Calculated properties

| formula | space group | case | functional | remark | result | expt. |
|---|---|---|---|---|---|---|
| NbRhCo2 | P4/mmm | Fe substituting for Rh, 1 in 8 | vdW-DF-cx | doubtful: the cells may differ in a second way, such as a distortion that only some of them made, so their differences needn't come from the stated change | density of states within about 0.4 eV of the Fermi level 1.040 states/eV per atom | - |
| Zr10IrSb5 | No. 5 | neutral Sb monovacancy (next to 2 Ir and 8 Zr), 32-atom simulation cell | DFT-PBEsol | - | density of states within about 0.4 eV of the Fermi level 0.895 states/eV per atom | - |
| LaCuCoP2 | No. 119 | substitutional Lu impurity at the La site, substituted fraction x = 1/5 | DFT-r2SCAN | doubtful: it relaxed to a cell whose proportions differ from the given one's by over 8% | density of states within about 0.4 eV of the Fermi level 0.661 states/eV per atom | - |
| Hf3Zr3ZnBi2 | No. 157 | - | DFT-PBEsol | - | density of states within about 0.4 eV of the Fermi level 0.619 states/eV per atom | - |
| SrAu2Cu | No. 166 | substitutional Ni impurity at the Cu site, substituted fraction x = 1/8 | DFT-r2SCAN | - | density of states within about 0.4 eV of the Fermi level 0.333 states/eV per atom | - |
| Mn5Si3-type Y5Si3 | - | - | vdW-DF-cx | - | density of states within about 0.4 eV of the Fermi level 0.660 states/eV per atom | - |
| Au9CuAg2 | No. 65 | - | HISS | - | density of states within about 0.4 eV of the Fermi level 0.215 states/eV per atom; energy of mixing from Au3Cu and Au3Ag in the P4/mmm structure 12.63 meV/atom | - |
| NbNi17 | No. 12 | middle pair | DFT-PBEsol | - | density of states within about 0.4 eV of the Fermi level 1.524 states/eV per atom; spin polarisation near the Fermi level -49.66 %; net spin moment of the cell 14.32 μB; largest spin moment on one atom 0.646 μB; interaction energy of the pair (negative for attraction) -0.288 eV | - |
| UWC2 | Pnma | - | OFR2 | - | density of states within about 0.4 eV of the Fermi level 0.999 states/eV per atom | - |
| Co2WGe2 | No. 69 | - | DFT-PBEsol | - | density of states within about 0.4 eV of the Fermi level 0.849 states/eV per atom; shear modulus (Hill average) 42.39 GPa; Young's modulus (Hill average) 119.3 GPa; Poisson's ratio (Hill average) 0.408; longitudinal speed of sound in a polycrystal 4.908 km/s; transverse speed of sound in a polycrystal 1.938 km/s | - |
| ScCu2O4 | No. 88 | neutral He interstitial defect, 28-atom simulation cell | r2SCAN+D3(BJ) | - | density of states within about 0.4 eV of the Fermi level 0.216 states/eV per atom; spin polarisation near the Fermi level 78.04 %; net spin moment of the cell 3.998 μB; largest spin moment on one atom 0.528 μB | - |
| MnCoP6 | No. 12 | - | HISS | - | density of states within about 0.4 eV of the Fermi level 0.040 states/eV per atom; spin polarisation near the Fermi level -81.50 %; largest spin moment on one atom 2.175 μB | - |
| LaY2InO | No. 123 | neutral O monovacancy, 30-atom simulation cell | TM | - | density of states within about 0.4 eV of the Fermi level 0.704 states/eV per atom | - |
| Fe17NiGa6 | No. 5 | - | rMS-RPBEl | - | density of states within about 0.4 eV of the Fermi level 0.621 states/eV per atom; spin polarisation near the Fermi level -38.16 %; largest spin moment on one atom 2.485 μB | - |
| FeRhNi6 | No. 123 | neutral Rh-on-Fe antisite defect, 32-atom simulation cell | DFT-PBEsol | - | density of states within about 0.4 eV of the Fermi level 1.362 states/eV per atom; spin polarisation near the Fermi level -42.25 %; net spin moment of the cell 28.11 μB; largest spin moment on one atom 2.895 μB | - |
| UO2 | No. 225 | - | PBEsol+U+SOC | doubtful | density of states within about 0.4 eV of the Fermi level 1.054 states/eV per atom | - |
| Y4In2O | No. 139 | neutral Y-on-In antisite defect, 35-atom simulation cell | r2SCAN+D3(BJ) | - | density of states within about 0.4 eV of the Fermi level 0.600 states/eV per atom | - |
| Ca2PdCuP2 | No. 187 | neutral Ca monovacancy, 24-atom simulation cell | DFT-PBEsol | - | density of states within about 0.4 eV of the Fermi level 0.453 states/eV per atom | - |
| RuPb2 | I4/mcm | - | DFT-r2SCAN | - | density of states within about 0.4 eV of the Fermi level 0.821 states/eV per atom; shear modulus (Hill average) 44.55 GPa; Young's modulus (Hill average) 116.6 GPa; elastic constant C11 171.8 GPa; elastic constant C12 65.94 GPa; elastic constant C13 72.04 GPa | - |
| Zr2PtSi2 | No. 127 | substitutional Au impurity at the Pt site, substituted fraction x = 1/6 | DFT-r2SCAN | - | density of states within about 0.4 eV of the Fermi level 0.393 states/eV per atom | - |
| La4CuO7 | No. 12 | substitutional Ba impurity at the La site (8-fold site), substituted fraction x = 1/12 | DFT-HSE06 | doubtful: the cell isn't fully relaxed | density of states within about 0.4 eV of the Fermi level 0.035 states/eV per atom | - |
| SnSi5C2Ge4 | P3m1 | - | DFT-r2SCAN | - | density of states within about 0.4 eV of the Fermi level 0.071 states/eV per atom | - |
| Ga4AsPSb2 | No. 2 | - | SG4 | - | density of states within about 0.4 eV of the Fermi level 0.427 states/eV per atom | - |
| 2H-TaSe2 | - | substitutional Pb impurity at the Ta site, 25% Pb doping | DFT (LDA) | - | density of states within about 0.4 eV of the Fermi level 0.693 states/eV per atom | - |
| BaMgAl2Si | No. 44 | - | DFT-HSE06 | - | density of states within about 0.4 eV of the Fermi level 0.248 states/eV per atom | - |
| Ti6In2N | No. 123 | substitutional Pb impurity at the In site, substituted fraction x = 1/8 | MN15-L | - | density of states within about 0.4 eV of the Fermi level 1.061 states/eV per atom | - |
| Nb2CSe2 | P-3m1 | neutral C interstitial, 35-atom cell | DFT-HSE06 | - | density of states within about 0.4 eV of the Fermi level 0.222 states/eV per atom | - |
| L12 MnPt3 | No. 221 | - | vdW-DF-cx | - | density of states within about 0.4 eV of the Fermi level 0.835 states/eV per atom; spin polarisation near the Fermi level 35.36 %; largest spin moment on one atom 3.795 μB | ordered moment = 3.6 μB (Cu3Au type, for Mn, 77 K, neutron diffraction and magnetization) |
| In3SbSe2 | No. 139 | neutral In-on-Sb antisite defect, 30-atom simulation cell | DFT-r2SCAN | - | density of states within about 0.4 eV of the Fermi level 0.295 states/eV per atom | - |
| Ta3S2 | No. 139 | - | rVV10 | - | density of states within about 0.4 eV of the Fermi level 0.534 states/eV per atom | - |
| MnFe5CoNi5 | No. 99 | substitutional Cr impurity at the Fe site (site 4 of 5), 20% Cr doping | DFT-PBEsol | - | density of states within about 0.4 eV of the Fermi level 1.034 states/eV per atom; spin polarisation near the Fermi level -5.66 %; net spin moment of the cell 12.95 μB; largest spin moment on one atom 2.501 μB | - |
| Fr2KAgF6 | No. 225 | neutral F monovacancy, 30-atom simulation cell | DFT-r2SCAN | - | density of states within about 0.4 eV of the Fermi level 0.430 states/eV per atom | - |